| Compound | Case | Method | Remark | Result |
|---|---|---|---|---|
| Si(100)-(2×1), with one OH and one H on each dimer, and every OH on the same side of the row | tetrakis(ethylmethylamido)hafnium adsorbed, 1.18 nm² cell | r2SCAN+rVV10 | crowded by its periodic images | dipole moment change per cell upon adsorption (positive end outward = positive) 0.01 e Å; zero-point energy correction to the adsorption energy 0.07 eV; adsorption entropy ΔS$_{ads}$ at 250 °C and 1 bar, harmonic approximation -274 J/(mol K) |
| α-cristobalite SiO$_2$(101) with 4.9 Q³ silanols per nm² | bis(cyclopentadienyl)ruthenium adsorbed, 1.63 nm² supercell | r2SCAN+rVV10 | - | dipole moment change per cell upon adsorption (positive end outward = positive) 0.50 e Å; zero-point energy correction to the adsorption energy 0.05 eV; adsorption entropy ΔS$_{ads}$ at 250 °C and 1 bar, harmonic approximation -164 J/(mol K) |
| chlorinated (-111) surface of monoclinic HfO$_2$ with terminal and bridging Cl coverages of 2.3 and 6.9 nm⁻², respectively | methoxo(methyl)bis(methylcyclopentadienyl)hafnium adsorbed, 1.31 nm² supercell | r2SCAN+rVV10 | includes the strain of a crowded layer | dipole moment change per cell upon adsorption (positive end outward = positive) 0.27 e Å; zero-point energy correction to the adsorption energy 0.03 eV; adsorption entropy ΔS$_{ads}$ at 250 °C and 1 bar, harmonic approximation -208 J/(mol K) |
| TiN(111) with a full monolayer of O at the next-layer N lattice sites and 1/3 ML H bonded to O | tetrakis(tert-butoxo)hafnium adsorbed, 1.62 nm² supercell | r2SCAN+rVV10 | a lower, reacted state exists | dipole moment change per cell upon adsorption (positive end outward = positive) 0.40 e Å; ΔΦ -0.45 eV; zero-point energy correction to the adsorption energy 0.16 eV; adsorption entropy ΔS$_{ads}$ at 250 °C and 1 bar, harmonic approximation -353 J/(mol K) |